{"formula": "ScInN2", "sg": "I41/amd", "xc": "BLYP", "effective mass of electrons [m_e]": 0.20}
{"formula": "Al2B2As3P", "sg": "Pm, monoclinic", "xc": "r2SCAN", "remark": "doubtful", "effective mass of electrons [m_e]": 0.30}
{"formula": "half-Heusler RuZrTe", "xc": "PBEsol", "effective mass of electrons [m_e]": 0.42}
{"formula": "BaSrAuAs", "sg": "F-43m", "xc": "HSE06", "effective mass of electrons [m_e]": 0.15}
{"formula": "CaZnAsF", "sg": "P4/nmm", "xc": "PBEsol+D3(BJ)", "effective mass of electrons [m_e]": 0.23}
{"formula": "Al2CO", "sg": "R-3m, rhombohedral", "xc": "r2SCAN", "effective mass of electrons [m_e]": 0.31}
{"formula": "Cd6HgSe3Te4", "sg": "R3m", "xc": "HISS", "effective mass of electrons [m_e]": 0.10}
{"formula": "MgAlInS4", "sg": "P222", "xc": "PBEsol", "effective mass of electrons [m_e]": 0.24}
{"formula": "In2BaCl2Br2", "sg": "C2/m", "xc": "SCAN+rVV10", "effective mass of electrons [m_e]": 0.54}
{"formula": "CsZnInBr4Cl2", "sg": "C2", "xc": "mTASK", "effective mass of electrons [m_e]": 2.06}
{"formula": "SnCaSeO6", "sg": "P312, trigonal", "xc": "PBEsol", "effective mass of electrons [m_e]": 0.46}
{"formula": "potassium lithium antimonide K2LiSb", "sg": "R3m, rhombohedral", "xc": "WC", "effective mass of electrons [m_e]": 0.14}
{"formula": "MgCdGe2As4", "sg": "I-4", "xc": "r2SCAN", "effective mass of electrons [m_e]": 0.06}
{"formula": "AlIn4As2Sb3", "sg": "Cm, monoclinic", "xc": "HSE06", "effective mass of electrons [m_e]": 0.04}
{"formula": "Mg2Zn4Se3S2Te", "sg": "P1", "xc": "SOGGA", "effective mass of electrons [m_e]": 0.14}
{"formula": "Ag2Cs2SiC3", "sg": "Pmm2, orthorhombic", "xc": "r2SCAN", "effective mass of electrons [m_e]": 0.58}